We ran GGA-PBEsol on manganese cobalt gallium silicide (Mn4Co2GaSi) (P-4m2) (remark: doubtful) and found that its formation energy per atom is -0.31 eV per atom.

When the Ti-Al-Cu compound TiAlCu3 (R-3m) (R-3m atomic arrangement with 37% mixed pairs) is calculated with r²SCAN, the formation energy per atom is -0.13 eV per atom.